Compound  Symmetry  Functional  Cohesive energy with spin-orbit coupling [eV/atom]
Ca2HfS4  Cmmm  r²SCAN  5.31
NaLaMgWO6  C2/m  r²SCAN  6.03
cubic hafnium tungstate  -  r²SCAN  6.66
La3WN5  No. 140  r²SCAN  6.22
YScWO6  No. 163  r²SCAN  6.86
Na3WO4Cl  No. 129  r²SCAN  4.88
Hf2TiO6  No. 136  r²SCAN  7.34
MgIrO4  No. 14  r²SCAN  4.72